DFT results

According to r2SCAN, CdAlNpO6 (space group P-31c, trigonal) has a density-of-states mass of conduction electrons of 14 m0, an effective density of states in the conduction band at 300 K of 1.4e+21 cm⁻³, an energy separation between the two lowest conduction bands of 0.00 eV, a m_h* of 1.6 m0, a hole density-of-states effective mass of 3.6 m0 and a valence band effective density of states N_v at 300 K of 1.7e+20 cm⁻³.